r²SCANh run on Ga2BP3O12 (space group P63/m) finished: calculated band gap = 6.91 eV